Calculations on TiTaO3 in P-1 with r2SCAN+U yield a mean atomic volume of 11.7 Å³ per atom. Calculations on KBa5Hf4OsTcO18 in P2/m with DFT-r2SCAN yield a mean atomic volume of 13.9 Å³ per atom.